With r2SCAN meta-GGA, we obtain for Sc3As2Se (P63/mmc) (+1.5% uniaxial strain along [0001]) an atomic volume of 20.8 Å³/atom.

Calculations on CBr2Se4 (Pna21) with optB86b-vdW yield a calculated E_g of 1.48 eV.

Calculations on Fe2Mn (C2/m, no. 12) (-1.5% uniaxial strain parallel to [010]) with DFT (PBEsol) yield a lattice parameter a of 7.770 Å, a lattice parameter b of 3.393 Å, a lattice constant c of 2.462 Å, a D_calc of 8.943 g/cc, an average nearest-neighbour interatomic distance of 2.410 Å and a shortest center-to-vertex distance in the Mn coordination polyhedron of 2.437 Å.

Calculations on La3IrCuNiAl3 (P-62m, no. 189) with DFT (PBEsol) yield an enthalpy of formation of -0.56 eV atom⁻¹.